## hafnium oxide (HfO₂) (Pca2₁, no. 29), Hᵢ–C(O) center, charge +3, at a 3-fold site of O, C1 symmetry
RPBE at r²SCAN's lattice results
bond length H-C (at the defect): 1.101 Å